Calculated properties

crystal  space group  method  mean atomic volume [Å³/atom]
orthorhombic Ta2BC  No. 59  r2SCAN  11